Simulation summary

YTiSbO₆ (P312, no. 149) by DFT-HSE06 → formation enthalpy -2.70 eV/atom